{"formula": "yuanjiangite (SnAu)", "case": "vanadium dopant on an Au site, substituted fraction x = 1/16", "xc": "r2SCAN", "ΔE_sub [eV]": 0.66}